Calculated properties

GGA-PBEsol gives AgScP₂O₇ (I-4m2) (at 2.5 GPa) a cell length a of 3.304 Å, a length of lattice vector c of 20.63 Å, a volumetric mass density of 4.819 g/cm^3, a mean nearest-neighbour distance of 1.779 Å and a mean P-site bond distance (CN = 6) of 1.745 Å.